First-principles data

When Mn on In's site in bixbyite In2O3 [Ia-3] (charge 0, spin 2, on the In site with 6 O at a mean 2.19 Å, about C2 symmetry, nucleus: In with 6 O at 2.14 to 2.25 Å, 3.39 Å from the atom with the most spin, mean of 2 alike) is calculated with PBEsol on HSE06 geometries (remark: the isotropic part lacks core polarization), the ¹¹⁵In isotropic hyperfine constant is 27.2 MHz and the anisotropic ¹¹⁵In hyperfine interaction constant b (A∥ = a + 2b) is 0.54 MHz.